We ran DFT-r2SCAN on TlLa2SbO7 (Imma) and found that its volume per atom is 14.6 Å³ per atom.
When C14 CeOs2 (P63/mmc) is calculated with DFT-r2SCAN (remark: metallic, and in good metals electrons carry most of the heat), the electron thermal conductivity at 300 K via the Wiedemann–Franz relation (PBEsol including spin–orbit interaction) is 6.9 W/(m·K), the B/G ratio is 8.15, the longitudinal sound velocity v<sub>L</sub> is 4.00 km/s, the shear wave velocity is 1.30 km/s, the average sound velocity is 1.48 km/s, the θ<sub>Debye</sub> is 167 K and the theoretical minimum κ<sub>L</sub> is 0.53 W/(m·K).
We ran r2SCAN+U on Sr4CoFeO8 (Cmmm) and found that its magnetic Curie temperature is 40 K, its T<sub>MF</sub> is 739 K and its Curie-Weiss temperature θ<sub>CW</sub> is 648 K.
When BaPdAgSb<sub>2</sub> (#129) is calculated with r2SCAN+rVV10, the DOS at the Fermi level (SOC included) is 0.31 per eV per atom.
When BaSr<sub>2</sub>WN<sub>4</sub> (#61) is calculated with DFT-r2SCAN, the energy separation between the two highest valence bands is 0.00 eV.
We ran r2SCAN+U shifted to the HSE06 gap on Ra3Mn2RuO9 (R3m) and found that its calculated onset–gap separation (E<sub>onset</sub> − E<sub>gap</sub>) is 0.29 eV, its direct optical absorption onset E<sub>onset</sub> at 10 μm⁻¹ is 2.70 eV, its 589 nm absorption coefficient due to k-conserving transitions is 1.4 per μm and its ideal PCE at 0.5 μm absorber thickness (direct transitions only) is 19.0 %.
When Y<sub>6</sub>O<sub>5</sub>F<sub>8</sub> (#1) is calculated with DFT-r2SCAN, the electron effective mass m<sub>n</sub>* (density of states) is 0.87 m₀, the conduction-band effective DOS at 300 K is 2.1e+19 cm^-3, the energy offset of the second conduction band from the first is 0.40 eV, the hole effective mass is 2.2 m₀, the density of states effective mass of holes is 8.6 m₀ and the effective valence band density of states (300 K) is 6.3e+20 cm^-3.
When Ag<sub>5</sub>Zn<sub>6</sub> (#71) is calculated with DFT-r2SCAN, the worst-axis ρ<sub>0λ</sub> is 13.2 ×10⁻¹⁶ Ω m².